Simulation summary

CH2NH2* → CH2NH* + H* on Ni/Si-terminated NiSi(111) by rev-vdW-DF2 (remark: not checked against measurements) -> reaction energy (each species adsorbed separately) -0.59 eV
SrGeO3 perovskite, stress-free, space group Pm-3m, pseudocubic axes a ≤ b ≤ c, single domain at 0 K and fixed strain by r2SCAN+rVV10 with its own Born charges and ε∞ (remark: its symmetry isn't settled; the gap is narrow, which makes responses unsure) -> static permittivity along a 19.5, static permittivity along b 19.5, static permittivity along c 19.3
aqueous [Fe(NH3)(H2O)5]³⁺, octahedral, sextet by ωB97M-V/SMD//B3LYP-D4 with no outer waters -> HOMO energy -12.102 eV, LUMO energy (may be a diffuse state) -2.554 eV, continuum solvation energy -1929.2 kJ/mol, dipole moment (about the center of mass) 4.46 D
the reaction CH2CHCH2* → CH2CHCH* + H* on Si-terminated NiSi2(111) by harmonic transition-state theory on rev-vdW-DF2 (remark: this method missed its lab check on barriers) -> log10 of the forward rate constant in s⁻¹ (200 °C) -0.6, log10 of the forward rate constant in s⁻¹ (300 °C) 2.0, log10 of the forward rate constant in s⁻¹ (400 °C) 3.8, log10 of the backward rate constant in s⁻¹ (300 °C, per site at unit coverages) 2.2
gas-phase dissociation Hf(iPr)Cl3⁻ → HfCl3⁻ + iPr by ωB97M-V//ωB97X-D3(BJ) (remark: not checked against measurements) -> dissociation energy at 0 K 2.48 eV
Sc3SnC in Pm-3m, r2SCAN structure by hybrid DFT (HSE06) -> product ρλ of resistivity and mean free path (constant mean free path) 19.8 ×10⁻¹⁶ Ω m²
the reaction Ru(cyclo[CH2CHCHCHCHCH])(C6H6)* → Ru(C6H6)* + cyclo[CH2CHCHCHCHCH]* on Ru(10-11) by optB88-vdW//rev-vdW-DF2 (remark: this method puts whole depositions too far uphill) -> reaction energy (each species adsorbed separately) -0.11 eV
bulk LaCl3 in P63/m, etch reaction LaCl3(s) + 2 CO(g) → LaCl3(CO)2(g) by rev-vdW-DF2//r2SCAN+rVV10 (remark: only r2SCAN+rVV10 has a lab check's verdict) -> overall reaction energy per atom removed 2.29 eV
the gas-phase reaction Si(CH2Ph)F3 → SiF3 + CH2Ph by ωB97M-V//PBE0-D3(BJ) -> bond dissociation enthalpy at 298 K 372.5 kJ/mol, Gibbs energy of reaction at 298 K and 1 bar 319 kJ/mol, Gibbs energy of reaction at 500 K and 1 bar 281 kJ/mol, Gibbs energy of reaction at 700 K and 1 bar 242 kJ/mol
MoO2Cl2 adsorbed on the hydroxylated anatase TiO2 (001) surface (4.7 terminal OH nm⁻²), adsorbed as the whole molecule, 0.78 per square nanometre by ωB97M-V//r2SCAN+rVV10 (remark: not checked against measurements; distant slab atoms move, so it may depend on the cell's size; the real surface's reconstruction is left out) -> adsorption energy (negative if bound) -1.23 eV
amorphous Al2O3 with 7.2 OH per nm², inhibitor layer of 1-hexyne (bound by BuCCH + H* → C6H11*), 1.11 nm² cell by HSE06-D3(BJ)//r2SCAN+rVV10 (remark: r2SCAN+rVV10 missed its lab check on layers' densities and losses; one patch of a glass that a learned potential made; sensitive to the site; the slab has a lower form; this layer may not form) -> reaction energy per added molecule (from 0 to 0.9 per nm²) -2.22 eV, reaction energy per added molecule (from 0.9 to 1.8 per nm²) -2.17 eV, reaction energy per added molecule (from 1.8 to 2.7 per nm²) -1.87 eV, reaction energy per added molecule (from 2.7 to 3.6 per nm²) -1.86 eV, reaction energy per added molecule (from 3.6 to 4.5 per nm²) -1.26 eV
interstitial H inside the layer in free-standing monolayer 1T-PtSe2 by hybrid DFT (HSE06) (remark: the same atoms are lower as another defect; a charge is only barely stable; such values missed their lab check) -> transition level above valence band (+1/0) 0.04 eV, transition level below conduction band (+1/0) 1.94 eV, transition level relative to the vacuum level (+1/0) -6.10 eV
N_O in a-In2O3, former O site (4 × In, originally 2.15, 2.17, 2.20, 2.33 Å), EF at CB edge, vs. 1/2 N2 and 1/2 O2 by hybrid DFT (HSE06) (remark: a learned potential made the glass; not checked against measurements, and a related check on crystals missed; one site in one model) -> formation energy (charge +1) 5.21 eV, formation energy (charge -1) 4.10 eV
an isolated pair of neutral Sn and Hf atoms, lowest electronic state found by scalar-relativistic r2SCAN -> highest occupied orbital energy (1.5 Å apart) -4.43 eV, highest occupied orbital energy (1.6 Å apart) -4.70 eV, highest occupied orbital energy (1.8 Å apart) -4.72 eV, highest occupied orbital energy (2 Å apart) -4.80 eV, highest occupied orbital energy (2.2 Å apart) -4.78 eV, highest occupied orbital energy (2.4 Å apart) -4.43 eV
an isolated pair of neutral Pd and Sn atoms, lowest electronic state found, relative to the separate atoms by scalar-relativistic MP2 (remark: not checked against measurements) -> interaction energy (0.7 Å apart) 1067.0 eV, interaction energy (0.8 Å apart) 636.8 eV, interaction energy (0.9 Å apart) 399.9 eV, interaction energy (1 Å apart) 257.5 eV, interaction energy (1.1 Å apart) 167.7 eV, interaction energy (1.2 Å apart) 108.6 eV
amorphous InGaZnO4 (cooled at 270 K/ps), O atom (bonded to 3 In and 1 Ga; 3.07 Å from the defect) at interstitial H (charge +1; as a hydroxyl; nearest metals Zn at 2.4 Å, In at 2.6 Å, Ga at 2.6 Å, In at 2.8 Å and In at 2.9 Å) by DFT (r2SCAN) (remark: not checked against measurements; a learned potential made the glass; without the cell's charged background, about 0.2 eV higher per unit of positive charge; with the core hole its sign may differ) -> initial-state O 1s binding-energy shift (relative to its element's mean in the defect-free film) 0.02 eV, initial-state O 1s binding-energy shift (relative to the same atom without the defect) 0.00 eV
ZnO in P63mc, wurtzite structure, in shear on (10-10) along [-12-10], other stresses relaxed by HSE06 on r2SCAN geometries (remark: the same calculation in r2SCAN missed its lab check) -> ideal shear strength (estimated at r2SCAN's peak strain) 7.84 GPa
zinc-blende InSb in F-43m, Ru on In's site by DD-RSH-CAM (remark: an unsure finite-size correction; spin-orbit coupling matters here, and is left out; less sure for a partly filled d or f shell; this method missed its lab check) -> transition level above valence band (+1/0) 0.14 eV, transition level below conduction band (+1/0) 0.29 eV
near-interfacial (V_O + SH) defect in a-SiO2/a-InGaZnO4 heterostructure model 2, at a depth of 0.5 Å in amorphous InGaZnO4 from interface 1 by DFT (r2SCAN) (remark: one site in one model; includes a wider rearrangement of the stack; a lower structure may be missing; the passivant doesn't stay bonded at the defect; not checked against measurements) -> binding energy (positive if bound) relative to a free SH radical (Fermi level at the VBM of amorphous InGaZnO4) 2.49 eV, binding energy (positive if bound) relative to a free SH radical (Fermi level at mid-gap of amorphous InGaZnO4) 3.24 eV, binding energy (positive if bound) relative to a free SH radical (Fermi level at the CBM of amorphous InGaZnO4) 4.00 eV
clean (110) facet of W, methanethiol adsorbed, in-plane cell area 1.13 nm² by r2SCAN+rVV10 -> change in the cell's dipole moment on adsorption (positive if its positive end points outward) 0.56 e Å, change in work function on adsorption -0.91 eV, zero-point correction to the adsorption energy 0.06 eV, harmonic entropy of adsorption (250 °C, 1 bar) -174 J/(mol K)
a shorted capacitor of tetragonal (P4mm) BaTiO3 (001) between Ir-ended IrAl(001) electrodes, 17 cation planes thick, ending in BaO, CsCl-type IrAl strained to fit the film, abrupt single-domain model by LDA on r2SCAN+rVV10 geometries (remark: not checked against measurements; the electrode is strained by up to 6.2%; carriers spilled into the film in r2SCAN+rVV10, so barriers and fields reflect a pinned band edge, not the interface) -> out-of-plane electric field in the film (negative if it opposes the polarization) 2.3 MV/cm
the gas-phase reaction GaH2 → GaH + H by a collision-limit estimate on PBE0-D3(BJ) (remark: not checked against measurements) -> log10 of an upper bound on the high-pressure rate constant in s⁻¹ (200 °C) -3.3, log10 of an upper bound on the high-pressure rate constant in s⁻¹ (300 °C) 0.0, log10 of an upper bound on the high-pressure rate constant in s⁻¹ (400 °C) 2.3
regular homopolar Ge-Ge bond near the GeO2/Ge(001) interface, 1.1 Å into the Ge from interface 1, total charge 0, reaction: Ge-Ge + H2 → Ge-H + H-Ge by DFT (r2SCAN) (remark: one path at one site in one model; the reactants have a lower arrangement; not checked against measurements) -> forward barrier 2.12 eV, reaction energy (final less initial state) 0.62 eV
subsurface N_i in MoSi2(112) (tetragonal, Si termination), nitrogen overlayer of 4.8 atoms/nm² (4 per cell), most loosely bound atom at its most stable interstitial site within a depth of 2.15 Å, others left adsorbed by rev-vdW-DF2 (remark: this method missed its lab check on pure metals) -> energy relative to N on the surface 1.55 eV
Ge, substitutional Ca impurity (CaGe), μi = μi(pure element) for every species by hybrid DFT (HSE06) (remark: an unsure finite-size correction; not checked against measurements) -> formation energy with Fermi level in mid gap 1.89 eV, most stable charge with Fermi level in mid gap -2 e, formation energy with Fermi level at valence band top (charge -1) 2.37 eV, formation energy with Fermi level at valence band top (charge -2) 2.64 eV
atomic I adsorbate on the Si-terminated IrSi(011) slab (axis setting b < a < c) by optB88-vdW//rev-vdW-DF2 (remark: the same calculation in rev-vdW-DF2 missed its lab check on binding energies) -> harmonic free energy of adsorption at 10 Pa (200 °C) -1.57 eV, harmonic free energy of adsorption at 10 Pa (300 °C) -1.36 eV, harmonic free energy of adsorption at 10 Pa (400 °C) -1.16 eV
unimolecular decomposition RuOCl3⁻ → O + RuCl3⁻ in vacuum by ωB97M-V//ωB97X-D3(BJ) (remark: not checked against measurements; unsure, as CCSD(T) disagrees) -> dissociation energy at 0 K 4.11 eV
GaN, P atom occupying a N lattice site (PN), neutral defects, 1 × 10²⁰ cm⁻³, directionally averaged by PBEsol (partly with r2SCAN force constants) + T-matrix and Boltzmann transport (remark: the same calculation in r2SCAN missed its lab check) -> lattice thermal conductivity at 200 K 235 W/(m K), lattice thermal conductivity at 400 K 113 W/(m K), lattice thermal conductivity at 600 K 76.1 W/(m K)
H migration in bulk fcc Rh by RPBE (remark: the same calculation in r2SCAN missed its lab check) -> activation energy including any defect formation 0.37 eV
TaN(001)–amorphous Al2O3–TaN(001) junction with O added at an areal density of 4.8 nm⁻², model's 38 N atoms bonded to six Ta in the electrode in a stack by PBEsol on r2SCAN geometries (remark: atoms' shifts narrowly missed their lab check; one small model of the interface; the stack has a lower, rebuilt form) -> mean initial-state N 1s binding-energy shift (relative to the mean line inside the electrode) 0.01 eV, lowest initial-state N 1s binding-energy shift (relative to the mean line inside the electrode) -0.27 eV, highest initial-state N 1s binding-energy shift (relative to the mean line inside the electrode) 0.26 eV
single Ta-for-W substitution in a freestanding 2H-WSe2 monolayer strained in plane to εxx = εyy = +2% by dielectric-dependent range-separated hybrid r2SCAN (remark: depends on the cell's size; a charge is only barely stable; such values missed their lab check) -> transition level above valence band (+1/0) 0.08 eV, transition level below conduction band (+1/0) 2.21 eV, transition level relative to the vacuum level (+1/0) -5.77 eV
ScAl3 in Pm-3m, freestanding (100) thin film (t = 0.61 nm), 3 atomic layers thick, Al-terminated top and bottom, top side covered with 6 ordered N adatoms per nm², current in the [010] direction at 300 K by RPBE on rescaled r2SCAN geometries (remark: not checked against measurements) -> ballistic conductance per width (Fermi level shifted by -0.2 eV) 4.38 G₀/nm, ballistic conductance per width (Fermi level shifted by -0.1 eV) 3.45 G₀/nm, ballistic conductance per width (Fermi level shifted by +0.1 eV) 2.77 G₀/nm, ballistic conductance per width (Fermi level shifted by +0.2 eV) 3.02 G₀/nm